First-principles data

Formula; Space group; Case; Method; Remark; Result; experiment
TiMoN; I4₁md, tetragonal; -; SevenNet-l3i5 (machine-learned potential); -; lowest optical phonon at the zone centre (negative if imaginary) 119.0 cm⁻¹; -
rutile HfO₂; -; (001)-plane biaxial strain: +3.6%; PBE; -; "lowest optical phonon at the zone centre (negative if imaginary) 93.76 cm⁻¹; mean electronic relative permittivity 4.605"; unstrained HfO2 (phase not stated): electronic permittivity = 4 (refractive index squared)
wurtzite CdTe; -; external pressure of 1.5 GPa; WC; -; lowest optical phonon at the zone centre (negative if imaginary) 19.05 cm⁻¹; -
GaSe; -; freestanding sheet, uniaxial ε = +0.5% along the shortest lattice translation; r²SCAN; -; lowest optical phonon at the zone centre (negative if imaginary) 57.60 cm⁻¹; -
SnGeSeTe; R3m; -; LDA; -; lowest optical phonon at the zone centre (negative if imaginary) 74.14 cm⁻¹; -
AuAlS2; R3m; -; PET-OMat-S (machine-learned potential); -; lowest optical phonon at the zone centre (negative if imaginary) 61.50 cm⁻¹; -
AuCrO₂; R3̄m, rhombohedral; -; PBEsol; not the ground state; lowest optical phonon at the zone centre (negative if imaginary) 112.8 cm⁻¹; -
ordered Zr₀.₅Hf₀.₅O₂; P2₁/c, monoclinic; under uniaxial strain of -2.25% in the [001] direction; r²SCAN; -; lowest optical phonon at the zone centre (negative if imaginary) 89.35 cm⁻¹; -
InGaPSb; P3m1, trigonal; (0001)-plane biaxial strain: +2.4%; PBEsol; -; lowest optical phonon at the zone centre (negative if imaginary) 42.44 cm⁻¹; -
tetragonal BaTiO3; P4mm; +1% uniaxial strain along [001]; PBE; -; "lowest optical phonon at the zone centre (negative if imaginary) -106.5 cm⁻¹; mean electronic relative permittivity 5.831; long-wavelength refractive index (mean over directions) 2.415; birefringence (extraordinary less ordinary index) -0.217"; unstrained BaTiO3 (P4mm): electronic permittivity = 5.4, refractive index = 2.4 (average index), size of the birefringence = 0.064 (single crystal, at 600 nm)
Nb₃Zn; Pmm2, orthorhombic; -; PBEsol; -; lowest optical phonon at the zone centre (negative if imaginary) -116.6 cm⁻¹; -
trigonal Se; P3221; +0.8% biaxial strain in the (0001) plane; PBE+D3(BJ); -; lowest optical phonon at the zone centre (negative if imaginary) 123.9 cm⁻¹; -